Simulation summary

Crystal & Symmetry & System & Functional & Remark & Result & observed \\
\hline
rhombohedral GeSi2N4 & R3m, No. 160 & neutral Ge_Si defect (6-fold site), 28-atom supercell, referenced to the pure elements & DFT (PBEsol) & - & E_f 2.8 eV & - \\
AlMoB MAB phase & - & (001) surface plane, thickness t = 7.7 Å & WC & doubtful: it includes the strain energy of another functional's geometry & surface formation energy 3.1 J/m2 & - \\
trigonal Mo3WS4Se4 & P3m1, No. 156 & neutral Se_S defect (site 2 of 4), 36 atoms per supercell & HSE06@PBE & - & computed width of the largest electronic gap close to EF 0.980 eV; computed highest occupied to lowest unoccupied eigenvalue gap 0.980 eV & - \\
MnPS3 & - & sheet & DFT (PBEsol) & not the ground state & average nearest-neighbor distance 2.143 Å; thickness between the outermost atoms 3.200 Å; mean nearest-neighbour distance of S 2.040 Å & - \\
monoclinic Al2Sc3N5 & C2/m, No. 12 & (100) surface plane, thickness t = 6.9 Å & DFT (PBE) & - & surface formation energy 1.7 J/m2 & - \\
Al2SeS & - & I substituting for Se in a sheet, 1 in 9 & DFT-LDA & doubtful: it includes the strain energy of another functional's geometry & energy of substitution 1.3 eV & - \\
tetragonal BiZnMgSbN4 & I-4m2, No. 119 & - & revPBE & - & formation energy from the elements 0.4 eV atom⁻¹ & - \\
NbAsP & C2/m & (100) surface, 16.1 Å film & MACE-MPA-0 (machine-learned potential) & - & surface formation energy 1.4 J/m2 & - \\
wurtzite ZnSe & - & (11-20) surface plane, thickness t = 4.0 Å & DFT (PBEsol) & - & ionization potential 6.0 eV & ZnSe (F-43m): ionisation energy 6.76 eV \\
monoclinic MoTaSe4 & Cm, No. 8 & neutral V_Mo defect, 36 atoms per supercell & DFT (r2SCAN) & - & near-Fermi-level density of states (DOS, window half-width ≈ 0.4 eV) 0.389 states/eV per atom & - \\
tetragonal Ga4In & P4/nbm, No. 125 & - & DFT (PBEsol) & without LO-TO splitting & highest optical phonon frequency at Γ 179 cm-1 & - \\
trigonal Sb3In2 & P-3m1, No. 164 & (10-11) surface plane, thickness t = 7.1 Å & AM05 & doubtful: it includes the strain energy of another functional's geometry & surface formation energy 0.3 J/m2 & - \\